Computed values

crystal	symmetry	method	net magnetic moment [μB per atom]
Na2Cd3SnO6	C2/m	r²SCAN	0.00
Ca6HfO8	Cmmm	HSE06	0.00